PtAg2S [Cmcm], (110) surface, sites: 1 by RPA, on RPBE's structures → adsorption energy of COOH in the RPA 0.40 eV